First-principles data

N3 Sc2 Zr1 in No. 164; r²SCAN; formation energy from the elements -2.13 eV atom⁻¹
Br2 Ho2 S1 in No. 166; rev-vdW-DF2; formation energy from the elements -1.92 eV atom⁻¹
Ba2 Br2 Te1 in No. 164; r2SCAN+rVV10; formation energy from the elements -2.35 eV atom⁻¹
iron monoxide (FeO) in No. 71; r2SCAN+U; formation energy from the elements -1.41 eV atom⁻¹; vs experimental value: FeO (Fm-3m): formation enthalpy -272 kJ/mol
cubic zinc dioxide; r²SCAN; formation energy from the elements -0.89 eV atom⁻¹; vs experimental value: formation enthalpy -300 kJ/mol, or -1.04 eV/atom
Nb1 O8 V3 in No. 8; r2SCAN+U; formation energy from the elements -2.62 eV atom⁻¹
C3A (Ca$_{3}$Al$_{2}$O$_{6}$) in No. 148; r2SCAN+rVV10; formation energy from the elements -3.28 eV atom⁻¹; vs experimental value: Ca3Al2O6 (Pa-3): formation enthalpy -3556.4 kJ/mol (298 K)
Cu4 Si2 Y1 in No. 136; r²SCAN; formation energy from the elements -0.40 eV atom⁻¹